| Compound | Space group | Theory | Average DOS within approximately ±0.2 eV of the Fermi level [states/eV per atom] |
|---|---|---|---|
| WTi2Si6 | C222, #21 | vdW-DF2 | 0.282 |